According to r²SCAN+rVV10, ScReAs3 (No. 62) (spin-restricted) has a volume of 18 Å³ per atom.